At the LDA level, a (110)-cut slab of PbSbO2I (about 11 Å thick (on the ordered crystal's own axes), with Br for the outermost I) shows a VBM depth below vacuum of 6.09 eV.

At the HISS level, W substituting for Mo (site 3 of 3) in a sheet of TaMo3ReS10 (1 in 6) shows a VBM depth below vacuum of 5.86 eV.

According to HISS, a (110) slab of Sr2RuH6 [Fm-3m] (5.3 Å film) has a VBM depth below vacuum of 5.07 eV.

According to HSE06, a (311) film of Li2O (about 14 Å thick) has a VBM depth below vacuum of 5.08 eV.

At the HSE06 level, a (010) slab of Cs2PbZn2S4 [C2/m] (6.1 Å film) shows a VBM depth below vacuum of 3.53 eV.

According to HSE12s, a (010)-cut slab of Mg5CdS6 (about 11 Å thick ({110} on the underlying cubic axes)) has a VBM depth below vacuum of 5.58 eV.

According to vdW-DF3-opt2, the (10-10) surface of NaICl2 [P63/mmc] (11.4 Å film) has a VBM depth below vacuum of 6.18 eV.

At the HSEsol level, the (100) surface of Cs2MoOF5 [I4mm] (12.9 Å film) shows a VBM depth below vacuum of 5.78 eV.

At the SCAN level, a (010) slab of Sr2CaP4 [Fdd2] (8.6 Å film) shows a VBM depth below vacuum of 3.30 eV.

According to vdW-DF, a sheet of Mo3S5Te [Cm] (1 layer) (remark: doubtful) has a VBM depth below vacuum of 5.29 eV.

According to PBEsol, a (100) slab of BaMgSnAs2 [Cmc21] (9.1 Å film) has a VBM depth below vacuum of 3.22 eV.

At the PBEsol level, a (010) slab of double perovskite Sr2YSbO6 (5.9 Å film) shows a VBM depth below vacuum of 4.96 eV.

At the HSE12 level, a (100) slab of tetragonal barium peroxide (3.8 Å film) shows a VBM depth below vacuum of 5.25 eV.

At the PBEsol level, a (100) slab of silver zinc phosphate [I-4] (5.1 Å film) shows a VBM depth below vacuum of 6.80 eV.

According to PBEsol, the (010) surface of Ba2AlSiP [P21/m] (13.0 Å film) has a VBM depth below vacuum of 3.01 eV.

At the r2SCAN+D4 level, a sheet of CaSb2F12 [C2] (2 layers) shows a VBM depth below vacuum of 11.24 eV.

At the HSE06 level, a (101) slab of CaCoF4 [I41/a] (9.4 Å film) shows a VBM depth below vacuum of 6.27 eV.

At the HSE12 level, a (0001) slab of bismuth trisulfide [R-3c] (6.2 Å film) shows a VBM depth below vacuum of 5.47 eV.

At the LDA level, an isolated sheet of ruthenium diselenide [C2/m] (3 layers) shows a VBM depth below vacuum of 5.13 eV.

According to HSE06, a (001) slab of calcium peroxide [Immm] (13.7 Å film) has a VBM depth below vacuum of 4.84 eV.

According to HSE06, a (010) slab of rubidium tin trichloride [Amm2] (7.6 Å film) (remark: doubtful: the cells may differ in a second way, such as a distortion that only some of them made, so their differences needn't come from the stated change) has a VBM depth below vacuum of 6.12 eV.

According to r2SCAN, a (11-20) slab of Ga2PAs [R-3m] (9.8 Å film) has a VBM depth below vacuum of 5.14 eV.

At the r2SCAN level, a (001) slab of AgGaOS [P21/c] (14.6 Å film) shows a VBM depth below vacuum of 6.29 eV.

According to vdW-DF2, a (010) slab of In3Al2P4As [Imm2] (8.1 Å film) has a VBM depth below vacuum of 5.34 eV.

At the HSE06+D3 level, an isolated sheet of CuC4N2H4Cl2 [C2/m] (1 layer) shows a VBM depth below vacuum of 6.86 eV.

At the MGGAC level, the (11-20) surface of MgCN2 [R-3m] (6.5 Å film) shows a VBM depth below vacuum of 6.01 eV.

According to HSE06+D3(BJ), a sheet of WSSe [Pmma] (2 layers) has a VBM depth below vacuum of 5.50 eV.

According to r2SCAN+SOC, a (110) slab of SnGe3 [Pmm2] (7.1 Å film, hydrogen-capped) has a VBM depth below vacuum of 5.07 eV.

According to r2SCAN+D3(BJ), an isolated sheet of ScSeCl [Pmmn] (2 layers) has a VBM depth below vacuum of 6.35 eV.

At the BLYP level, a (110) slab of Sr2OsH6 [Fm-3m] (8.0 Å film) shows a VBM depth below vacuum of 3.43 eV.

According to LDA, a (11-20) slab of Ga2AlBAs4 [R3m] (9.6 Å film) has a VBM depth below vacuum of 5.08 eV.

At the r2SCAN+rVV10 level, a (11-20) slab of CsLi2BiBr6 [R-3] (6.9 Å film) shows a VBM depth below vacuum of 6.87 eV.